Computed values

HSEsol gives Ta2Ti2N3 (I4/mmm) a density of states within about 0.2 eV of the Fermi energy of 0.376 states/eV per atom. optB86b-vdW predicts that Pd7Ir (Fm-3m) (remark: doubtful) has a density of states within about 0.2 eV of the Fermi energy of 1.750 states/eV per atom. AM05 gives CV2 (P-3m1) (+3% uniaxial strain along [0001]) a density of states within about 0.2 eV of the Fermi energy of 0.525 states/eV per atom, an energy relative to the unstrained structure of 12.03 meV atom⁻¹ and a uniaxial stress σ (positive in tension) of 12.14 GPa. r2SCAN+D3(BJ) predicts that 1T-niobium(IV) telluride (P-3m1) (uniaxial [11-20] strain of +1.5%) has a density of states within about 0.2 eV of the Fermi energy of 0.638 states/eV per atom, a ⟨vF⟩ of 4.471 10⁵ m/s, an energy relative to the unstrained structure of 1.714 meV atom⁻¹ and a uniaxial stress σ (positive in tension) of 1.397 GPa. hybrid DFT (HSE06) gives AlReNb6 (Pm-3) a density of states within about 0.2 eV of the Fermi energy of 0.408 states/eV per atom. DFT (r2SCAN) gives Ta3AlC (Cmcm) (on the lattice of Ta3GaC) a density of states within about 0.2 eV of the Fermi energy of 0.362 states/eV per atom. DFT (r2SCAN) predicts that Rh2WMg (P4/mmm) ((100) in-plane biaxial strain of +4.5%, no out-of-plane cell relaxation) has a density of states within about 0.2 eV of the Fermi energy of 0.670 states/eV per atom, a ⟨vF⟩ of 4.757 10⁵ m/s, an energy relative to the unstrained structure of 64.50 meV atom⁻¹ and a mean in-plane stress σ∥ (positive = tensile) of 13.73 GPa. r2SCAN+SOC gives Ba2GaSi3 (Pmm2) a density of states within about 0.2 eV of the Fermi energy of 0.435 states/eV per atom. SCAN+rVV10 gives GaCuNb4 (I422) a density of states within about 0.2 eV of the Fermi energy of 0.727 states/eV per atom. hybrid DFT (HSE06) gives AlGa2N2P (P3m1) a density of states within about 0.2 eV of the Fermi energy of 0.043 states/eV per atom, a G_Hill of 76.16 GPa, a VRH Young's modulus of 194.0 GPa, an elastic modulus C11 of 253.7 GPa, an elastic modulus C12 of 87.02 GPa and an elastic modulus C13 of 72.49 GPa. DFT (LDA) predicts that Hf2CN (I4_1/amd) has a density of states within about 0.2 eV of the Fermi energy of 0.212 states/eV per atom. DFT (r2SCAN) gives V3Ti (P4/mmm) a density of states within about 0.2 eV of the Fermi energy of 1.901 states/eV per atom, a ⟨vF⟩ of 3.203 10⁵ m/s, a direction-averaged Drude plasma frequency of 7.279 eV, a ħω_p,ab of 7.202 eV, an ωp ∥ c of 7.431 eV and a direction-averaged ρλ of 3.795 10⁻¹⁶ Ω m².